NbLiS3 [R-3, rhombohedral] / DFT (PBEsol) / minimum optical phonon frequency ω_min at the Γ point (imaginary modes negative) 98.71 cm-1
Pb3Sn2Si3 [Amm2, orthorhombic] / SevenNet-l3i5 (machine-learned potential) / minimum optical phonon frequency ω_min at the Γ point (imaginary modes negative) 22.03 cm-1
antimony(V) chloride [P2_1/c, monoclinic], at 2 GPa / rVV10 / minimum optical phonon frequency ω_min at the Γ point (imaginary modes negative) 31.09 cm-1
TcAgF6 [R-3] / SevenNet-l3i5 (machine-learned potential) / minimum optical phonon frequency ω_min at the Γ point (imaginary modes negative) 47.22 cm-1
TaScBa2O6 [P4/mmm, tetragonal] / MACE-MPA-0 (machine-learned potential) / minimum optical phonon frequency ω_min at the Γ point (imaginary modes negative) -106.8 cm-1
V2CoIrSi2 [P-4m2] / SevenNet-0 (machine-learned potential) / minimum optical phonon frequency ω_min at the Γ point (imaginary modes negative) 57.55 cm-1
LaRu2Zn2C [P4/mmm] / PET-OMat-S (machine-learned potential) / minimum optical phonon frequency ω_min at the Γ point (imaginary modes negative) 96.63 cm-1
Al4InP4As [I-4, tetragonal] / GFN1-xTB (tight binding) / minimum optical phonon frequency ω_min at the Γ point (imaginary modes negative) 86.49 cm-1
CoVHfSi2 [I-4m2, tetragonal] / DFT-LDA (remark: doubtful) / minimum optical phonon frequency ω_min at the Γ point (imaginary modes negative) -161.3 cm-1
FeMn5 [Cm, monoclinic] / DFT (PBEsol) / minimum optical phonon frequency ω_min at the Γ point (imaginary modes negative) 135.7 cm-1
CrNa3Br6 [P-31c, trigonal] / DFT (PBEsol) / minimum optical phonon frequency ω_min at the Γ point (imaginary modes negative) 20.03 cm-1
Ca2Ir4ZnSi3 [P-4m2] / PET-OMAD-S (machine-learned potential) / minimum optical phonon frequency ω_min at the Γ point (imaginary modes negative) 56.79 cm-1